According to harmonic transition-state theory on r2SCAN+rVV10//rev-vdW-DF2, the surface reaction *BF → *B + *F on the Mo(321) surface already carrying 23.4 boron atoms per nm² (in-plane cell area 1.11 nm²) (remark: the same calculation in rev-vdW-DF2 missed its lab check on clean surfaces' barriers; the surface itself rearranges; the layer rearranges into a lower form than its reference; the layer has a lower arrangement that the search missed) has a log10 of the backward rate constant in site⁻¹ s⁻¹ at 300 °C and unit coverages of 7.7.
At the PBE0-D3(BJ)/SMD//B3LYP-D4 level, Ge–H bond rupture in aqueous medium with F⁻ as the etching species (SiGe represented by the cluster Ge(SiH3)F2–H) (with 3 extra explicit water molecules and 1 M etchant, via an associative route) (remark: this method missed its lab check; ωB97M-V's barriers for Ge and SiGe are far above those from measured etch rates) shows an effective activation Gibbs energy at 25 °C (maximum rise above the lowest preceding minimum, reactants included) of 131.2 kJ mol⁻¹ and a lg(k/s⁻¹) per bond from Eyring theory at 25 °C and c(etchant) = 1 mol/L of -10.2.
At the PBE0-D3(BJ)//ωB97X-D3(BJ) level, the gas-phase insertion Al(CH3CH(CH3)O)(CH3)2 + SiH2 → Al(CH3CH(CH3)O)(SiH2CH3)(CH3) shows a ΔH_r(T = 298 K) of -241.1 kJ mol⁻¹.
At the B2GP-PLYP-D3(BJ)//ωB97X-D3(BJ) level, the gas-phase DEA reaction Zn(SiCl3)Cl + e⁻ → Zn(SiCl3)⁻ + Cl (remark: not checked against measurements) shows a 0 K thermochemical limit for the reaction of 2.03 eV.
At the transition-state theory on HSE06-D3(BJ)//r2SCAN+rVV10 level, the reaction Ta(NtBu)(NMe2)3 → TaC10H27N4* (in which the surface's N-Si bond parts; Ta(NtBu)(NMe2)3 = (tert-butylimido)tris(dimethylamido)tantalum) on amorphous Si3N4 with 4.3 NH2 and 4.3 NH per nm² (1.16 nm² cell, gas at 10 Pa) (remark: r2SCAN+rVV10 missed its lab check on sticking probabilities; crowded by its periodic images; its edge-sharing tetrahedra may be unusually reactive; one patch of a glass that a learned potential made; the slab has a lower form; with estimated vibrations) shows a log k (base 10, k in s⁻¹) for the surface reaction from the adsorbed state at 250 °C of -0.4.
At the RPBE level, an N dangling bond with three Ga back bonds close to the interface of Al2O3 on (0001) GaN (1.0 Å into the GaN from interface 2, the N face, (000-1), of GaN against Al2O3, total charge 0, reaction: N• + H2 → N-H + H) (remark: one path at one site in one model; the start is hardly a minimum; no saddle lies above both ends; not checked against measurements) shows a forward activation energy of 0.00 eV.
At the transition-state theory on RPBE//r2SCAN+rVV10 level, the etch step (*Si)2(*SiH)Si(NH2) + HF(g) → (*Si)2SiF(NH2) + *SiH2 (HF breaking the Si-Si dimer bond) on Si(100)-2×1 with each dimer capped by one NH2 and one H and all NH2 aligned along one side of the row (simulation cell of 1.18 nm²) (remark: r2SCAN+rVV10 missed its lab check on barriers; a higher saddle may lie on the way) shows a log10(r/s⁻¹) for barrier crossing per vacant site from the gas at 1 Torr and 250 °C of -8.6, a log10(r/s⁻¹) for barrier crossing per vacant site from the gas at 1 Torr and 600 °C of -3.7, a base-10 logarithm of the first-order rate constant in s⁻¹ for reaction of the adsorbed reactant at 25 °C of -14.9, a base-10 logarithm of the first-order rate constant in s⁻¹ for reaction of the adsorbed reactant at 250 °C of -2.6 and a base-10 logarithm of the first-order rate constant in s⁻¹ for reaction of the adsorbed reactant at 600 °C of 4.0.
At the PBEsol ΔSCF on HSE06 geometries level, a Zn atom (bonded to 4 O at 1.92 to 2.00 Å; 2.4 Å from the defect's centre; 0.4 Å into the amorphous InGaZnO4 from the interface) at an O vacancy with added 2 H (charge +2; 1.0 Å into the amorphous SiO2 from the interface) in a stack of a-SiO2/a-InGaZnO4 stack (remark: atoms' shifts narrowly missed their lab check; one small model of the interface; includes a wider rearrangement of the stack) shows a ΔBE (Zn 2p, same atom, with defect minus without) of 0.58 eV, a Zn 2p initial-state shift referenced to the same atom without the defect of 0.69 eV and a screening part of the defect-induced Zn 2p core-level shift (same atom, with vs. without the defect) of -0.11 eV.
According to transition-state theory on HSE06-D3(BJ)//r2SCAN+rVV10, the reaction O-H* + Ru(C6H6)(chd) → O-Ru(C6H6)(chd·H)* (Ru(C6H6)(chd) = (benzene)(1,3-cyclohexadiene)ruthenium) at a full inhibitor layer of (dimethylamino)trimethylsilane (bound by SiMe3(NMe2) + H* → SiC3H9* + C2H7N; 2.8 per nm²) on amorphous SiO2 with 4.1 OH per 100 Å² of surface (surface cell area 1.45 nm², p = 10 Pa) (remark: not checked against measurements; a spectator ligand has slipped on or left its metal; one patch of a glass that a learned potential made; the slab has a lower form; with estimated vibrations) has a k_B T² d ln k/dT for the reaction from the adsorbed state at 250 °C of 3.67 eV, a log k (base 10, k in s⁻¹) for the surface reaction from the adsorbed state at 250 °C of -22.8, a base-10 logarithm of the reverse rate coefficient in s⁻¹ at 250 °C of 8.9 and a log10 of the forward rate per site in s⁻¹ at 250 °C, ignoring the reverse reaction of -31.1.
According to r2SCAN-D4//ωB97X-D3(BJ), gas-phase ligand exchange between BCl3 and SiH3N(CH3)2 to form BCl2N(CH3)2 and SiH3Cl (remark: not checked against measurements) has an activation enthalpy ΔH‡ at 298 K for the singlet pathway from isolated reactants of -25.2 kJ mol⁻¹.
According to ωB97M-V//PBE0-D3(BJ), the gas-phase reaction ScCp2(iBu) → ScCp2 + iBu (remark: not checked against measurements) has a BDE_298 of 250.9 kJ mol⁻¹, a reaction free energy at 298 K and 1 bar of 182 kJ mol⁻¹, a reaction free energy at 500 K and 1 bar of 137 kJ mol⁻¹ and a reaction free energy at 700 K and 1 bar of 92 kJ mol⁻¹.
According to RPBE on r2SCAN+rVV10 geometries, Au adatom on free-standing graphene with a F-passivated six-atom pore (one ring missing), one F on each of the 6 rim atoms (remark: not checked against measurements) has a barrier to cross the sheet from its landing position of 1.86 eV.
According to ωB97M-V/C-PCM//B3LYP-D4, the Sn–O bond-breaking reaction of H2SO4 with the Sn(CH3)(OH)2-OSn(OH)2CH3 cluster (Sn-oxo photoresist model) in water (3 additional explicit water molecules, 1 M preassociated etchant, incoming ligand binds to the metal first) (remark: this method missed its lab check; the change with temperature is unreliable; the metal has fewer neighbors than in many solids, so may react far more easily than its film; the metal may hold too few waters; ωB97M-V's barriers on metals are below measured ones; forms with a further bridge, which can be much lower, were left out) has a log10 of the Eyring rate constant per bond (s⁻¹) at 80 °C and 1 M preassociated etchant of 7.2 and a log10 of the Eyring rate constant per bond (s⁻¹) at 160 °C and 1 M preassociated etchant of 8.3.
According to r2SCAN+rVV10, rock salt GaN with Ca on 12.5% of the cation sites and compensating vacancies on 4.17% of the N sites (stress-free, one quasi-random Ga42Ca6N46 cell) (remark: this method missed its lab check) has an energy referenced to the wurtzite polymorph of 541.8 meV per formula unit.
At the rev-vdW-DF2//r2SCAN+rVV10 level, the removal of one surface atom as RuF(g) on F-covered Ru(0001) at a coverage of 7.9 F atoms/nm², starting from the clean surface (surface area of 0.76 nm² per cell) (remark: not checked against measurements; an upper bound) shows an E_removal (easiest site found, any ligands from the surface) of 7.22 eV.
At the rev-vdW-DF2//r2SCAN+rVV10 level, the reaction O(surface) + F2(g) → 2 F(surface) + 1/2 O2(g) on rearranged form of amorphous Al2O3 with F, after replacing 1.8 O per nm² by 2 F each (1.11 nm² cell) (remark: not checked against measurements; a rebuilt layer, which a real surface needn't reach; one patch of a glass that a learned potential made) shows a mean reaction energy between zero coverage and this coverage of -4.38 eV.